- W$_{2}$In$_{3}$Li$_{3}$O$_{12}$ (space group No. 146): r²SCAN net spin moment 0.0 μ_B/atom
- CuLiTe (space group No. 129): r2SCAN+rVV10 net spin moment 0.0 μ_B/atom